DFT results

We ran PBEsol on r²SCAN+rVV10 geometries on a free-standing (-111) film of 6 cation layers cut from monoclinic (P21/c) ZrO2 (with 2 H2O taken up on each face, doped with 1 Ti for Zr per 44 Å² cell, dopants in the outermost cation layer) (remark: the same calculation in r2SCAN+rVV10 missed its lab check) and found that its energy of Ti segregation from the film's central layers (negative if exothermic) is -0.133 eV per Ti.